Task: estimate the DFT (PBEsol) result for the (010) surface of YIrSi in Pnma (6.3 Å film).
Answer: density of states within about 0.2 eV of the Fermi energy 0.658 states/eV per atom